With r2SCAN, we obtain for Ba2 Ir1 O4 (I4/mmm) (+1% isotropic strain within the (001) plane) a density of states within about 0.2 eV of the Fermi level of 0.544 states/eV per atom, an energy relative to the unstrained cell of 2.676 meV/atom and a mean in-plane stress, positive in tension of 2.910 GPa.
With BLYP, we obtain for Co1 O6 Sb1 Sr2 (I4/m) (using the Sr2CoBiO6 cell parameters) a computed band gap of 0.0 eV.